Simulation summary

Compound & Space group & Case & Theory & Remark & Result & experimental value \\
\hline
B2 IrSc & Pm$\bar{3}$m & (100)-oriented surface, terminated by half a layer of Sc, with Ir beneath & r²SCAN & - & γ$_{surf}$ 2.51 J/m^2 & - \\
monoclinic Zn$_4$Cu$_2$Sr$_9$O$_{14}$ & C2/m & $\mathrm{V_{O}}$, site 4i at 0.08 0 0.59 & r2SCAN with HSE06 band edges & - & number of unpaired electrons per defect of charge +2 0.00; number of unpaired electrons per defect of charge +1 1; number of unpaired electrons per defect of charge 0 0.00; number of unpaired electrons per defect of charge -1 1 & - \\
monoclinic CuAsO$_4$ & C2/m & - & r2SCAN+rVV10 & - & formation energy per atom -0.94 eV per atom & - \\
monoclinic ordered ZnSiSb$_{0.5}$As$_{1.5}$ & C2 & $\mathrm{V_{Zn}}$, in the growth that favours it most & r2SCAN with HSE06 band edges & - & defect formation enthalpy with the Fermi energy at midgap 1.32 eV & - \\
W & Pm-3n & neutral W vacancy, site 6c at 0.25 0 0.5, W-rich & r²SCAN & - & ΔE$_f$ 3.76 eV & W (Im-3m): vacancy formation energy = 4 eV (positron annihilation) \\
orthorhombic CdHoCsTe$_3$ & Cmcm & $\mathrm{Zr_{Ho}}$ & r2SCAN+rVV10 with HSE06 band edges & 4f levels left out & (0/1+) donor level above the valence band 1.15 eV; (0/1+) donor level below the conduction band 1.04 eV; (1−/0) acceptor level above the valence band 1.91 eV; (1−/0) acceptor level below the conduction band 0.28 eV & - \\
beta-Al$_2$Ca$_3$N$_4$ & - & $\mathrm{La_{Ca}}$, site 8f at 0.12 0.36 0.55, in the growth that favours it most & r2SCAN with HSE06 band edges & further charges may be stable & defect formation energy at the valence band maximum (q = +1) -1.67 eV & - \\
hexagonal CuCaAs & P6$_3$/mmc & $\mathrm{V_{Cu}}$, in the growth that favours it most & r2SCAN with HSE06 band edges & Its formation energy is below zero at every Fermi level, so either the crystal takes up this defect in bulk, or a competing phase that would limit it isn't listed & defect formation enthalpy with the Fermi energy at midgap -0.51 eV & - \\